Computed values

We ran hybrid DFT (HSE06) on La4PS7 (P-4m2) and found that its volume is 22.4 Å³ per atom.